Computed values

Task: estimate the MGGAC result for diantimony pentoxide (space group Fdd2, No. 43) (+1% biaxial strain in the (001) plane).
Answer: computed lowest direct band-gap energy E_dir 1.964 eV

Task: estimate the DFT-PBEsol result for SnZnNa2Se4 (space group I-42m, No. 121).
Answer: C33 56.33 GPa, C44 0.52 GPa, max. Γ phonon freq. (computed cell) 239.1 cm^-1 and Poisson's ratio (Voigt–Reuss–Hill average) 0.429

Task: estimate the DFT-r2SCAN result for MoNb3C2N2 (space group P3m1).
Answer: formation energy per atom -0.7 eV atom⁻¹

Task: estimate the DFT-HSE06 result for dimagnesium silicate (space group P-3m1, No. 164) (-1.2% uniaxial strain along [1-100]).
Answer: computed VBM–CBM gap 6.7 eV
In the lab, unstrained Mg2SiO4 (forsterite, Pnma) shows a band gap of 8.8 eV.

Q: What does PBEsol+DMFT give for Cs2RuCl6 (space group Fm-3m)?
A: The computed VBM–CBM gap is 0.8 eV.

Task: estimate the DFT-PBEsol result for MgSr2BaTe4 (space group P2/m, No. 10).
Answer: minimum optical phonon frequency ω_min at the Γ point (imaginary modes negative) 40.84 cm^-1, mean high-frequency relative permittivity 7.009 and isotropically averaged refractive index n(λ → ∞) 2.647

Q: What does r²SCAN+D3(BJ)-ATM give for Ga3GeCN3 (space group Pm, No. 6) (remark: without LO-TO splitting)?
A: The highest optical phonon frequency at Γ is 759 cm^-1.

Task: estimate the DFT-PBEsol result for Sn2FeNi9 (space group Immm, No. 71).
Answer: formation energy per atom -0.1 eV atom⁻¹

Task: estimate the PET-MAD-S 1.6 (machine-learned potential) result for Al4CuRh (space group P4/mcc, No. 124) (remark: without LO-TO splitting).
Answer: highest optical phonon frequency at Γ 378 cm^-1

Q: What does DFT-HSE06 give for La3TeS2 (space group P-3m1, No. 164)?
A: The K_0 is 75 GPa.

Task: estimate the r²SCAN+SOC result for SnInV4C2 (space group P-6m2, No. 187).
Answer: formation energy per atom -0.4 eV atom⁻¹

Q: What does DFT-PBEsol give for Ga5N2P3 (space group R3m, No. 160)?
A: The V/N is 16 Å^3/atom.

Task: estimate the r²SCANh result for MgZnHgCl6 (space group Cm).
Answer: computed VBM–CBM gap 3.9 eV

Task: estimate the DFT (LDA) result for Ga6PAs4Sb (space group P3m1, No. 156).
Answer: V/N 23 Å^3/atom

Task: estimate the PET-OMat-S (machine-learned potential) result for V3Ta2MoC3 (space group P3m1, No. 156).
Answer: arithmetic mean of the Voigt and Reuss shear moduli 102.3 GPa, Young's modulus (Voigt–Reuss–Hill average) 267.0 GPa, C11 424.2 GPa, C12 127.4 GPa, C13 139.1 GPa and C33 396.9 GPa

Q: What does DFT-r2SCAN give for HgCu2GeTe2SSe (space group Cm, No. 8) (+1.2% uniaxial strain along [001])?
A: The V/N is 25 Å^3/atom.